With hybrid DFT (HSE06), we obtain for ordered ThTlAuSe2.5S0.5 [Amm2, #38] (remark: doubtful: it includes the strain energy of another functional's geometry) an E_mix (ref. ThTlAuSe3 and ThTlAuS3, both Cmcm) of 0.165 meV/atom.